First-principles data

- amorphous In-Ga-Zn oxide (In:Ga:Zn = 2:3:1), O atom (bonded to 2 In and 1 Ga; 2.80 Å from the defect) at an O vacancy holding one H (charge +1; as H on metal; the missing O was bonded to 1 In, 1 Ga and 2 Zn; nearest metals Zn at 1.9 Å, Zn at 2.0 Å, Ga at 2.1 Å, In at 2.4 Å and In at 3.3 Å): LAK on r2SCAN geometries (remark: such values missed their lab check; a learned potential made the glass) ¹⁷O C_Q 5.56 MHz
- amorphous Ga-Zn oxide (Ga:Zn = 5:1), O atom (bonded to 3 Ga; 3.49 Å from the defect) at interstitial H (charge -1; as a hydroxyl; nearest metals Zn at 2.5 Å, Ga at 2.5 Å, Ga at 2.5 Å, Ga at 2.6 Å and Ga at 2.8 Å): LAK on r2SCAN geometries (remark: such values missed their lab check; a learned potential made the glass; metals trap two of the electrons; includes a lasting rearrangement of the glass) ¹⁷O C_Q 4.00 MHz
- amorphous ternary oxide containing gallium and zinc in a mole ratio of 2 to 1, O atom (bonded to 2 Ga and 1 Zn; 3.47 Å from the defect) at an O vacancy (charge +2; the missing O was bonded to 2 Ga and 1 Zn; nearest metals Zn at 1.8 Å, Ga at 2.1 Å, Ga at 2.6 Å, Zn at 3.0 Å and Ga at 3.3 Å): HSE06 on r2SCAN geometries (remark: such values missed their lab check; a learned potential made the glass) ¹⁷O C_Q 4.43 MHz
- amorphous InGaZnO4, O atom (bonded to 2 Ga and 1 Zn; 3.15 Å from the defect) at interstitial H (charge +1; as a hydroxyl; nearest metals Ga at 2.3 Å, In at 2.5 Å, Zn at 2.5 Å, In at 2.8 Å and In at 3.4 Å): HSE06 on r2SCAN geometries (remark: such values missed their lab check; a learned potential made the glass; includes a lasting rearrangement of the glass) ¹⁷O C_Q 6.19 MHz